DFT results

Calculations on SnIn2Au4Sb [Pmm2] with HSE06 (remark: doubtful: the cell and its end members may not have kept one structure) yield an E_mix (ref. Au4In3Sb and Au4Sn3Sb, both Pmm2) of 4.610 meV atom⁻¹.